Compound  System  Method  Remark  Result
O3 adsorbed on clean cubic TaN(100) (distorted)  non-dissociative adsorption, θ = 0.65 nm⁻²  rev-vdW-DF2  the same calculation in r2SCAN+rVV10 missed its lab check; the thin slab distorts; the surface is metastable, as it has a lower form; at best metastable, as a reacted form is lower in r2SCAN+rVV10  adsorption energy, negative when adsorption is favourable -5.46 eV
hydroxylated monoclinic HfO2(-111) surface with terminal and bridging OH densities of 2.3 and 2.3 nm⁻², respectively  reaction O-H* + SiMe3(OEt) → O-SiMe3* + EtOH (first ligand exchange), surface supercell of 1.31 nm²  RPBE//r2SCAN+rVV10  not checked against measurements  adsorption energy before reaction (negative if bound) 0.49 eV; reaction energy from separated reactants to separated products, best site found 0.23 eV